DFT results

crystal, system, method, shortest Si–Co bond [angstrom], longest Si-Co bond distance [angstrom], shortest Si–Si bond [angstrom], maximum bond distance r_max(Si–Si) [angstrom], distance from surface Si to the bonded N atom of the adsorbate [angstrom]
"bare CoSi2(111), ending in a Si-Co-Si trilayer", "surface Si atom (bonded to 3 Co and 2 Si, and to N of the adsorbate; 0.1 Å above the adsorbate-free surface's top heavy atom; one of 3 alike) beside intact adsorbed Hf(NMe2)4, coverage 0.91 per nm²", r²SCAN+rVV10, 2.26, 2.29, 2.58, 2.61, 1.87